Compound  Symmetry  Method  Result
NaLuPo₂  R3̄m  r²SCAN+rVV10  dNN(Lu–Po) 3.11 angstrom; dNN(Na–Po) 3.27 angstrom
Ca₂GaBr  P2₁/m  r²SCAN+rVV10  minimum Ga–Ga interatomic distance 2.67 angstrom; dNN(Ca–Ga) 2.99 angstrom; dNN(Ca–Br) 3.12 angstrom
La₂AgAuZn₄  Amm2  DFT (r2SCAN)  minimum Zn–Zn interatomic distance 2.53 angstrom; dNN(Ag–Zn) 2.80 angstrom; dNN(Au–Zn) 2.80 angstrom; dNN(La–Ag) 3.06 angstrom; dNN(La–Au) 3.06 angstrom
EuNi₅  P6/mmm  DFT (r2SCAN)  minimum Ni–Ni interatomic distance 2.41 angstrom; dNN(Eu–Ni) 2.85 angstrom
C16H10FNOS  P-1  r²SCAN+rVV10  dNN(C–H) 1.08 angstrom; dNN(C–N) 1.16 angstrom; dNN(C–O) 1.24 angstrom; dNN(C–F) 1.35 angstrom; minimum C–C interatomic distance 1.36 angstrom; dNN(C–S) 1.71 angstrom
Pd₁₄AuAl  Amm2  DFT (r2SCAN)  dNN(Pd–Al) 2.72 angstrom; minimum Pd–Pd interatomic distance 2.73 angstrom; dNN(Pd–Au) 2.75 angstrom
PdPt₄Zn₅  P4/mmm  DFT (r2SCAN)  dNN(Pd–Zn) 2.64 angstrom; dNN(Pt–Zn) 2.65 angstrom
GaSe₂  P1̄  r²SCAN+rVV10  dNN(Ga–Se) 2.34 angstrom
Ca3Ge  P21/m  DFT (r2SCAN)  dNN(Ca–Ge) 3.03 angstrom
platinum digermanide  Cmce  DFT (r2SCAN)  minimum Ge–Ge interatomic distance 2.52 angstrom; dNN(Pt–Ge) 2.60 angstrom
Ba2CeRuO6  Fm-3m  DFT (r2SCAN)  dNN(Ru–O) 1.99 angstrom; dNN(Ce–O) 2.22 angstrom; dNN(Ba–O) 2.98 angstrom
CrMn2SbN  P4/mmm  DFT (r2SCAN)  dNN(Mn–N) 2.08 angstrom; dNN(Cr–N) 2.10 angstrom; dNN(Cr–Sb) 2.94 angstrom
LiIr(SO₄)₂  C2/m  DFT (r2SCAN)  dNN(S–O) 1.43 angstrom; dNN(Li–O) 1.97 angstrom; dNN(Ir–O) 2.04 angstrom
BaPt₆Al₁₂  R3̄m  DFT (r2SCAN)  dNN(Pt–Al) 2.52 angstrom; dNN(Ba–Al) 3.32 angstrom
CuPdBr₄  C2/m  r²SCAN+U+rVV10  dNN(Cu–Br) 2.42 angstrom; dNN(Pd–Br) 2.45 angstrom
iron(II) hydrazinium sulfate  P1̄  r²SCAN+U+rVV10  dNN(N–H) 1.02 angstrom; dNN(S–O) 1.48 angstrom; dNN(Fe–O) 2.10 angstrom
Cu₃Au₈Zn₂  Cmmm  DFT (r2SCAN)  dNN(Au–Zn) 2.64 angstrom; dNN(Cu–Au) 2.66 angstrom
BaHAsO4·H2O  Pbca  DFT (r2SCAN)  dNN(H–O) 0.98 angstrom; dNN(As–O) 1.67 angstrom; dNN(Ba–O) 2.72 angstrom
SmCuOTe  P4/nmm  DFT (r2SCAN)  dNN(Sm–O) 2.32 angstrom; dNN(Cu–Te) 2.65 angstrom
Pu₃Zn₂₂  I4₁/amd  DFT (r2SCAN)  minimum Zn–Zn interatomic distance 2.52 angstrom; dNN(Pu–Zn) 3.04 angstrom
La₃AgGa  Cmcm  DFT (r2SCAN)  dNN(La–Ag) 3.21 angstrom; dNN(La–Ga) 3.24 angstrom
Ba₂Cm(BO₃)₂Cl  P2₁/m  DFT (r2SCAN)  dNN(B–O) 1.35 angstrom; nearest-neighbour distance d(Cm–O) 2.33 angstrom; dNN(Ba–O) 2.62 angstrom; dNN(Ba–Cl) 3.22 angstrom
BaZrWO₆  P3̄1c  DFT (r2SCAN)  dNN(W–O) 1.92 angstrom; dNN(Zr–O) 2.09 angstrom; dNN(Ba–O) 2.72 angstrom
Rb₂SnCl₄F₂  C2/m  r²SCAN+rVV10  dNN(Sn–F) 1.98 angstrom; dNN(Sn–Cl) 2.44 angstrom; dNN(Rb–F) 2.79 angstrom
CaPd7Te2  I4/mmm  DFT (r2SCAN)  dNN(Pd–Te) 2.64 angstrom; dNN(Ca–Pd) 2.91 angstrom; minimum Pd–Pd interatomic distance 2.91 angstrom
Na4Cu(P3O9)2·4H2O  P-1  DFT (r2SCAN)  dNN(H–O) 0.97 angstrom; dNN(P–O) 1.48 angstrom; dNN(Cu–O) 1.95 angstrom; dNN(Na–O) 2.31 angstrom
SrCa₂YAu₄  R3̄m  DFT (r2SCAN)  dNN(Y–Au) 2.99 angstrom; dNN(Ca–Au) 3.02 angstrom; dNN(Sr–Au) 3.22 angstrom
CsTlUBr₆  P3̄1c  r²SCAN+U  dNN(U–Br) 2.80 angstrom; dNN(Tl–Br) 3.32 angstrom; dNN(Cs–Br) 3.64 angstrom
ScCuSn  F4̄3m  DFT (r2SCAN)  dNN(Cu–Sn) 2.68 angstrom; dNN(Sc–Cu) 2.68 angstrom
Cs2RbScCl6  Fm-3m  r²SCAN+rVV10  dNN(Sc–Cl) 2.48 angstrom; dNN(Rb–Cl) 3.04 angstrom; dNN(Cs–Cl) 3.91 angstrom
BiScNpO₆  P3̄1c  DFT (r2SCAN)  dNN(Np–O) 2.07 angstrom; dNN(Sc–O) 2.11 angstrom; dNN(Bi–O) 2.39 angstrom
TiNiZnIn  F4̄3m  DFT (r2SCAN)  dNN(Ni–In) 2.69 angstrom; dNN(Ti–Ni) 2.69 angstrom; dNN(Ti–Zn) 2.69 angstrom